Crystal & Space group & System & Functional & Remark & e²qQ/h for ¹¹B [MHz] & Spin density integrated over the atom's Voronoi cell [electrons] \\
\hline
BN & F-43m & O on N's site next to S on N's site, charge +1, spin 1/2, about Cs symmetry, nucleus: B with 3 N at 1.53 to 1.54 Å and 1 S at 1.78 Å, 2.66 Å from the atom with the most spin & r2SCAN on HSE06 geometries & this charge is never the stable one & 0.79 & 0.038 \\